Computed values

Formula; Space group; System; Method; Formation energy [eV]
Rh4CuAl3; Pmmm; neutral Cu-on-Al antisite (14-fold site), 32-atom cell, from the pure elements; GGA-PBEsol; 2.44